Simulation summary

When a single Cu adatom on Cu(110) under 3% of biaxial tension is calculated with RPBE (remark: not checked against measurements), the minimum activation energy for surface diffusion by hopping is 0.232 eV, the adatom migration barrier for hopping in the second most favourable direction is 1.011 eV and the barrier for replacement of a surface-layer atom by the adatom (exchange process) is 0.337 eV. When a single Co adatom on Co(0001) with 25% of the surface-layer atoms replaced by Ni is calculated with RPBE (remark: not checked against measurements; the added element's arrangement is assumed), the minimum activation energy for surface diffusion by hopping is 0.267 eV. We ran r2SCAN+rVV10 on a single Ru adatom on a single pseudomorphic layer of Nb on Ta(110) (remark: not checked against measurements; the added element's arrangement is assumed) and found that its minimum activation energy for surface diffusion by hopping is 0.510 eV. When an individual Au adatom on the (100) face of gold is calculated with r2SCAN+rVV10 (remark: this method missed its lab check on barriers), the minimum activation energy for surface diffusion by hopping is 0.714 eV and the barrier for replacement of a surface-layer atom by the adatom (exchange process) is 0.296 eV. We ran r2SCAN+rVV10 on a single Ti adatom on bare θ-TaN(0001), ending in Ta (remark: this method missed its lab check on barriers; the program warned about an electronic state; the slab's magnetism may be an artefact) and found that its minimum activation energy for surface diffusion by hopping is 0.201 eV. When a single Cu atom adsorbed on a pseudomorphic Ir bilayer on Rh(111) is calculated with DFT-PBEsol (remark: not checked against measurements; the added element's arrangement is assumed), the minimum activation energy for surface diffusion by hopping is 0.153 eV. When an isolated Ru adatom on 1 ML pseudomorphic Au/Ru(0001) is calculated with r2SCAN+rVV10 (remark: not checked against measurements; the added element's arrangement is assumed), the minimum activation energy for surface diffusion by hopping is 0.043 eV. We ran DFT-PBEsol on a single Ru adatom on Mo(110) with Si in a quarter of its top layer (remark: not checked against measurements; the added element's arrangement is assumed) and found that its minimum activation energy for surface diffusion by hopping is 0.972 eV and its barrier for replacement of a surface-layer atom by the adatom (exchange process) is 0.808 eV.